{"formula": "H₂O₂-induced oxidation in water of the Ge–Si linkage in a Ge(SiH₃)(OH)₂–SiH₃ cluster representing SiGe", "case": "3 further explicit waters, etchant at 1 mol/L, a second alternative to the lowest path found, multistep oxidation", "xc": "ωB97M-V/C-PCM//B3LYP-D4", "remark": "this method missed its lab check; ωB97M-V's barriers for Ge and SiGe are far above those from measured etch rates", "Gibbs energy barrier at 25 °C (largest rise from the reactants or any minimum reached first) [kJ/mol]": 90.3}
{"formula": "aqueous cleavage of the In-N bond of [In(OH)3-NH2]⁻ (a cluster model of InN in an alkali) by F⁻", "case": "extra explicit waters: 3, etchant: 1 M, path: new group binds to the metal first", "xc": "LC-ωPBE-D3(BJ)/SMD//B3LYP-D4", "remark": "this method missed its lab check; continuum solvation is poor at so high a charge; the metal has fewer neighbors than in many solids, so may react far more easily than its film; the metal may hold too few waters; ωB97M-V's barriers on metals are below measured ones", "Gibbs energy barrier at 25 °C (largest rise from the reactants or any minimum reached first) [kJ/mol]": 28.4, "log10 of the Eyring rate per bond in s⁻¹ (25 °C, 1 mol/L of etchant)": 7.8}